Simulation summary

| Crystal | Space group | System | Method | Result |
|---|---|---|---|---|
| BiSbTe3 | #10 | Sn at the Bi position (Sn_Bi), an ordered alloy | HSE | dNN(Sn–Te) at q = -1 3.06 angstrom; tin displacement from the lattice site in the -1 charge state 0.02 angstrom |
| ordered Mg0.75Cd0.25Te | #215 | Sn at the Te position (Sn_Te), an ordered alloy | r²SCAN+rVV10 | dNN(Sn–Te) at q = +4 2.97 angstrom; tin displacement from the lattice site in the +4 charge state 2.10 angstrom; dNN(Sn–Cd) at q = +2 2.83 angstrom; tin displacement from the lattice site in the +2 charge state 2.00 angstrom |